Computed values

With r²SCAN, we obtain for barium manganese ruthenium oxide (BaMn2Ru4O11) in C2/c an E_form of -1.65 eV per atom. With HSE, we obtain for V2Si4O11 in P-1 a calculated E_gap of 3.22 eV. Calculations on zirconium chromium antimonide (Zr5CrSb2) in I4/mcm with r²SCAN yield a mass per unit volume of 7.21 g/cm3, an E_compound − E_competing phases of 33 meV per atom, a cohesive energy of 5.16 eV per atom and an electronic DOS g(E_F) of 0.75 per eV per atom. With AFQMC on cohesion (with the RPA's size correction), we obtain for α-GeTe a cohesive energy from auxiliary-field quantum Monte Carlo of 3.215 eV per atom and a correlation fraction of the cohesive energy (E_coh^corr/E_coh) of 67 %. In the lab, GeTe (R3m) shows a cohesive energy of 589 kJ/mol (heats of formation).